compound & space group & case & theory & vacuum work function [eV] \\
\hline
WPd4Au & Pmmm, orthorhombic & (110) facet, 9.1 Å thick layer & r2SCAN+D3(BJ)-ATM+SOC & 5.02 \\
Pd3In2Sb & - & (110) thin film, ~12 Å thick, indexed on the ordered crystal's axes, outermost In replaced by Ga & HSE06 & 4.49 \\
LuNiAl2 & Cmcm, orthorhombic & (001) facet, 13.5 Å thick layer & v2-sregTM & 4.10 \\
TaPdNiTe3 & P2_1/m, monoclinic & 2D sheet, 1L & LDA & 4.70 \\
Au2Ag3Zn6 & C2/m & (100) surface, 12.5 Å film & HSE06 & 4.37 \\
Sc2Zn2Sn & - & (100) thin film, ~10 Å thick, indexed on the ordered crystal's axes, outermost Sc replaced by Lu & HSE06 & 3.39 \\
Y3Ag2Al & P4/mmm, tetragonal & (110) facet, 10.1 Å thick layer & PBEsol & 3.45 \\
Nb5V & C2/m, monoclinic & (110) facet, 6.1 Å thick layer & HISS+SOC & 3.46 \\